1. BaZnSe2 (P42/m), (101) surface, 4.3 Å film: DFT-LDA ionization potential 4.9 eV
2. Pd4Bi3 (#139): MACE-MPA-0 (machine-learned potential) elastic constant C44 16.92 GPa, Poisson's ratio (Hill average) 0.402, longitudinal speed of sound in a polycrystal 3.127 km/s, transverse speed of sound in a polycrystal 1.264 km/s, elastic Debye temperature 155.4 K
3. La2Pd2PAsO2 (P4mm): HSE06 hybrid DFT density of states within about 0.4 eV of the Fermi level 0.268 states/eV per atom
4. Co3Cu (#187): HSE06 hybrid DFT (remark: doubtful: the cells may be in different spin or electronic states, so their differences needn't come from the stated change) density of states within about 0.4 eV of the Fermi level 0.304 states/eV per atom, spin polarisation near the Fermi level -27.60 %, largest spin moment on one atom 2.125 μB
5. Sr2Pt3Al4Ge (P-4m2), In substituting for Ge, 1 in 4: DFT (PBEsol) (remark: doubtful) substitution energy 0.4 eV
6. CaZn3Ta4N4O8 (#111): HSE06 hybrid DFT computed band gap 1.6 eV
7. Ag2ClF2 (Fddd), (001) surface, 9.5 Å film: MS-PBEl (remark: doubtful: it includes the strain energy of another functional's geometry) surface energy 0.1 J/m²
8. La8Zn (110) surface (#139), 15.1 Å thin film: r2SCAN+SOC (remark: doubtful) density of states within about 0.2 eV of the Fermi level 1.305 states/eV per atom
9. potassium perrhenate (#15), cesium-on-potassium substitution, substituted fraction x = 1/4: LAK (remark: doubtful: it includes the strain energy of another functional's geometry) substitution energy 0.3 eV
10. Sr4Cd2Bi3Sb (#8): DFT (PBEsol) volume 34 Å³ per atom
11. Hf2PtSe4Te2, neutral tellurium monovacancy (next to 3 Hf) in a sheet, simulation box of 27 atoms: HSE06 hybrid DFT (remark: doubtful) computed widest gap near the Fermi level 0.691 eV, computed gap between filled and empty levels 0.691 eV
12. YZnAsO (11-20) surface (#166), 5.9 Å thin film: HSE06 hybrid DFT surface energy 0.8 J/m²